Simulation summary

[r2SCAN+rVV10] HfO₂, tetragonal, S.G. P42/nmc, cation sites 9.38% Sc and 9.38% P, 0 GPa, Hf₂₆Sc₃P₃O₆₄ quasirandom supercell, single configuration (remark: not checked against measurements; the tetragonal cell is distorted, and is tetragonal only on average): shortest pseudocubic lattice parameter = 5.004 Å, pseudocubic lattice parameter bpc, with apc ≤ bpc ≤ cpc = 5.094 Å, max(apc, bpc, cpc) = 5.165 Å
[r²SCAN] amorphous oxide with a metal composition of In:Ga:Zn = 2:1:1, O atom (bonded to 2 In and 2 Zn at 2.06 to 2.16 Å), defect-free, melt-quenched sample 2 (remark: such values missed their lab check; a learned potential made the glass): NQCC C_Q for ¹⁷O = -2.29 MHz, asymmetry parameter η of the electric field gradient tensor = 0.74